First-principles data

When the 237Np Mössbauer spectrum of RbMgNpBr6 in P-31c is calculated with r2SCAN meta-GGA, the isomer shift at Np nuclei (NpAl<sub>2</sub> standard) is 29 mm/s.
We ran r2SCAN meta-GGA on neptunium-237 Mössbauer spectra of Np<sub>3</sub>CaCs<sub>4</sub>O<sub>12</sub> in #229 and found that its isomer shift at Np nuclei (NpAl<sub>2</sub> standard) is -56 mm/s.
We ran r2SCAN+rVV10 on neptunium-237 Mössbauer spectra of NpIBrF in #160 and found that its isomer shift at Np nuclei (NpAl<sub>2</sub> standard) is 34 mm/s.
When neptunium-237 Mössbauer spectra of VNpSrO<sub>6</sub> in #149 is calculated with r2SCAN meta-GGA, the isomer shift at Np nuclei (NpAl<sub>2</sub> standard) is -58 mm/s.